- ScB4 in P4/mbm: r²SCAN+D3(BJ)-ATM density of states within about 0.4 eV of the Fermi level 0.127 states/eV per atom
- SrLa3Al8 in Cm, neutral La-on-Al antisite (site 1 of 4), 36-atom cell: MS0 density of states within about 0.4 eV of the Fermi level 0.523 states/eV per atom
- Pd3Bi3Sb in R-3, As substitutional on Bi, 1 in 12: HSE06 hybrid DFT density of states within about 0.4 eV of the Fermi level 0.393 states/eV per atom
- molybdenum mononitride in P6_3/mmc, Na substitutional on Mo (site 1 of 2), 25% Na: DFT-LDA density of states within about 0.4 eV of the Fermi level 0.210 states/eV per atom
- HfZr4TiN6 in P4mm, Se substitutional on N (site 6 of 6), 1 in 24: HSE06 hybrid DFT density of states within about 0.4 eV of the Fermi level 0.296 states/eV per atom
- dinickel boride in I4/mcm, In substitutional on B, 1 in 8: HSE06 hybrid DFT density of states within about 0.4 eV of the Fermi level 0.386 states/eV per atom
- Sr3PtSn3 in P-1: r²SCAN+D3(BJ)-ATM density of states within about 0.4 eV of the Fermi level 0.401 states/eV per atom
- CrMn2Si in P4/mmm, neutral Mn on the Cr site, 32-atom cell: OFR2 density of states within about 0.4 eV of the Fermi level 0.704 states/eV per atom, spin polarisation near the Fermi level 5.17 %, net spin moment of the cell 1.792 μB, largest spin moment on one atom 1.897 μB
- Sn3Si8C3 in Cm: HISS density of states within about 0.4 eV of the Fermi level 0.127 states/eV per atom
- AgCu6In in P-6m2, neutral C in an interstitial position, 24-atom cell: HISS density of states within about 0.4 eV of the Fermi level 0.194 states/eV per atom
- Ni3In7 in Im-3m: HSE06 hybrid DFT density of states within about 0.4 eV of the Fermi level 0.211 states/eV per atom
- Ca4MgAg3 in P4/mmm: vdW-DF2 density of states within about 0.4 eV of the Fermi level 0.757 states/eV per atom
- Ni2AuSn4 in R-3m, neutral Ni interstitial, 28-atom cell: DFT-LDA density of states within about 0.4 eV of the Fermi level 0.390 states/eV per atom
- Sr3Al2SnO9 in P-3m1, Si substitutional on Al, 25% Si: DFT (PBEsol) (remark: doubtful: the average over energy may be far from the value at the Fermi level itself, and can even change the other way) density of states within about 0.4 eV of the Fermi level 0.480 states/eV per atom
- TiNbW2Al12 in Pmmm, neutral Ti on the Al site (site 4 of 6), 32-atom cell: HSE06 hybrid DFT density of states within about 0.4 eV of the Fermi level 0.246 states/eV per atom
- BaZn2Bi2 in I4/mmm, neutral Ba vacancy defect, 25-atom cell: r²SCAN+SOC density of states within about 0.4 eV of the Fermi level 0.292 states/eV per atom